First-principles data

When LaSbS2Br2 (P2_1/c, #14) is calculated with r2SCAN+rVV10, the bulk-to-shear modulus ratio is 1.79, the longitudinal speed of sound is 3.11 km s⁻¹, the transverse speed of sound is 1.76 km s⁻¹, the average sound velocity is 1.96 km s⁻¹, the Debye temperature θD is 191 K and the κL,min is 0.40 W m⁻¹ K⁻¹.
When Y3Mn2Ru4 (P-1) is calculated with r2SCAN meta-GGA, the ρλ figure of merit along the worst transport axis is 33.5 ×10⁻¹⁶ Ω m² and the transport spin polarization Pt is 9 %.
When Y2CoNiSi4 (Amm2, #38) is calculated with r2SCAN meta-GGA, the electric field gradient Vzz at Co is 1.51 ×10²¹ V/m², the Co-site field-gradient asymmetry parameter is 0.84, the magnitude of the Co quadrupole coupling constant is 15.3 MHz, the highest-frequency Co NQR line is 3.04 MHz, the electric field gradient Vzz at Ni is -0.58 ×10²¹ V/m² and the Ni-site field-gradient asymmetry parameter is 0.16.
When Co21Ga2B6 (Fm-3m, #225) is calculated with r2SCAN meta-GGA, the bulk modulus K is 238 GPa.
We ran r2SCAN+rVV10 on RuV2Te6 (C2/c) and found that its Ru 4d PDOS at EF (states/eV/Ru atom) is 0.68, its V 3d PDOS at EF (states/eV/V atom) is 0.41, its Te 5s PDOS at EF (states/eV/Te atom) is 0.008 and its Te 5p PDOS at EF (states/eV/Te atom) is 0.16.
When LiSrPdAs2 (I-4m2, #119) is calculated with r2SCAN meta-GGA, the electric field gradient Vzz at Li is -0.03 ×10²¹ V/m², the electric field gradient Vzz at Sr is -0.12 ×10²¹ V/m², the Sr-site field-gradient asymmetry parameter is 0.00, the magnitude of the Sr quadrupole coupling constant is 0.849 MHz, the highest-frequency Sr NQR line is 0.141 MHz and the electric field gradient Vzz at As is 19.8 ×10²¹ V/m².
We ran r2SCAN+rVV10 shifted to the HSE06 gap on KNa2P (Pmmn) and found that its long-wavelength index of refraction is 2.53, its ε∞ is 6.40, its refractive index at a wavelength of 589 nm is 2.87, its Δn(λ → ∞) is 0.178, its birefringence value (Δn) at λ = 589 nm is 0.412 and its E_onset (direct absorption, α = 1/μm) is 1.11 eV.
We ran r2SCAN meta-GGA on CaLaAuSn (F-43m) and found that its V/N is 28 Å³/atom.